First-principles data

Zn5CdS3Se3 (space group Cm, monoclinic), -1.5% biaxial strain in the (100) plane; PW91; directionally averaged hole effective mass (harmonic mean) 0.383 mₑ
hafnium zirconium vanadium nitride (HfZrV4N6) (space group C2/m, monoclinic); DFT (LDA); density of electronic states g(E) within roughly 0.4 eV on either side of the Fermi level 0.576 states/eV per atom
NaSnClBr2 (space group P4/mmm); PET-MAD-S 1.6 (machine-learned potential); V/N 36.6 Å³/atom
SnSi5C2Ge4 (space group Cm), +2.4% uniaxial strain along [100], other dimensions held; DFT-PBE; density of electronic states g(E) within roughly 0.4 eV on either side of the Fermi level 0.071 states/eV per atom; E_strained − E_unstrained 5.120 meV atom⁻¹; stress along the uniaxial loading direction (positive for tension) 3.691 GPa
ruthenium silicide (RuSi2) (space group Fm-3m, cubic), on the lattice of CoSi2; DFT-PBEsol; lowest q = 0 optical phonon frequency ν_opt (minus sign if imaginary) 392.2 cm⁻¹
gallium aluminum oxide (GaAlO3) (space group R3c, rhombohedral), at 10 GPa; MACE-MPA-0 (machine-learned potential); V/N 8.9 Å³/atom
CdHgSe2 (space group P-4m2), +0.5% biaxial strain in the (001) plane; Stillinger-Weber (force field); E_strained − E_unstrained 0.335 meV atom⁻¹; average of the two in-plane principal stresses (tension taken as positive) 0.383 GPa
ScBaGeH (space group P-6m2, hexagonal); DFT-PBEsol; bulk modulus B 50 GPa
yttrium manganese oxide (Y2Mn2O7) (space group Fd-3m, cubic); DFT (LDA); theoretical band gap 1.04 eV
rhodochrosite (manganese carbonate) (space group R-3c, rhombohedral), -1.5% biaxial strain in the (10-10) plane; LDA+U; net spin moment 0.00 Bohr magnetons per atom
Mo4S7Se (space group P3m1), at 4 GPa; optB88-vdW; CBM effective mass 0.56 mₑ
CsCl-type cobalt monosilicide; DFT-HSE06; net spin moment 0.48 Bohr magnetons per atom
silver copper oxide (AgCuO) (space group Cmme, orthorhombic), +3.6% uniaxial strain along [001]; DFT (LDA) (remark: doubtful: it relaxed to a cell whose proportions differ from the given one's by over 8%; without LO-TO splitting); highest Γ-point phonon frequency 696 cm⁻¹
GeSi2O6 (space group C222, orthorhombic), +1% biaxial strain in the (010) plane; HSE06@PBE; theoretical band gap 6.52 eV
BC2N (space group P2221), at 2 GPa; DFT-PBE; V/N 5.9 Å³/atom
CuTaCo2 intermetallic (space group P4/mmm, tetragonal), on the lattice of TiTaCo2; revPBE; net spin moment 0.00 Bohr magnetons per atom
tetragonal hafnium oxide; DFT (LDA) (remark: doubtful); static dielectric constant κ 45.4; vs experiment: HfO2 (phase not stated): static permittivity = 25 (gate dielectric)
Mo2Ru5Co intermetallic (space group Amm2, orthorhombic), +2% biaxial strain in the (010) plane; DFT-PBE; V/N 14.2 Å³/atom
Al4P2AsSb (space group Pmm2), +2% uniaxial strain along [010]; DFT-PBEsol (remark: without LO-TO splitting); highest Γ-point phonon frequency 398 cm⁻¹
GeSi3O8 (space group C2/m, monoclinic); DFT-PBE; theoretical band gap 3.76 eV
scandium aluminum nitride (Sc3AlN4) (space group Pmmm, orthorhombic), +1.5% biaxial strain in the (100) plane; AM05; V/N 10.8 Å³/atom
Sn2Si5C2Ge5 (space group R3m, rhombohedral), +2% uniaxial strain along [0001]; optB88-vdW; density of electronic states g(E) within roughly 0.4 eV on either side of the Fermi level 0.112 states/eV per atom
zincblende aluminum phosphide (space group F-43m, cubic), +1.2% biaxial strain in the (110) plane; TPSS; V/N 21.0 Å³/atom
tungsten vanadium oxide (WVO4) (space group Cmmm, orthorhombic); DFT-PBE; V/N 10.9 Å³/atom
wurtzite mercury telluride (space group P63mc, hexagonal), on the lattice of CdTe; PET-OMAD-S (machine-learned potential); bulk modulus B 41 GPa; vs experiment: unstrained HgTe (zincblende, F-43m): bulk modulus = 47.5 GPa (low-temperature limit)
NaMnNiF6 (space group C2/c); PBE+U; theoretical gap between occupied and unoccupied bands at the sampled k-points (may overestimate the band gap, reported as 0 below 0.1 eV) 1.24 eV
Tl3AsSe3 (thallium arsenic selenide) (space group R3m, rhombohedral), +2.25% shear strain between [1-100] and [11-20]; PBE0@PBE; theoretical band gap 1.61 eV; vs experiment: unstrained Tl3AsSe3 (R3m): band gap = 1.3 eV
Au3Ag4In5 (space group P3m1), +1% biaxial strain in the (0001) plane; optB88-vdW; density of electronic states g(E) within roughly 0.4 eV on either side of the Fermi level 0.343 states/eV per atom
Heusler Ni2MnSn (space group Fm-3m); WC; net spin moment 0.98 Bohr magnetons per atom; vs experiment: saturation moment per atom = 1.05 μB (L21, spontaneous magnetisation at 4.2 or 5 K)
Ba3ZrTi2O9 (space group Pmm2), at 8 GPa; DFT-r2SCAN (remark: doubtful); directionally averaged hole effective mass (harmonic mean) 1.284 mₑ
geikielite (MgTiO3) (space group R-3); DFT (LDA); theoretical Eg^dir 3.562 eV; vs experiment: band gap = 3.7 eV (geikielite)
HfZrSn2Se8, sheet, +1.2% uniaxial strain in its plane, at right angles to a shortest lattice vector; MACE-MPA-0 (machine-learned potential); lowest q = 0 optical phonon frequency ν_opt (minus sign if imaginary) 34.49 cm⁻¹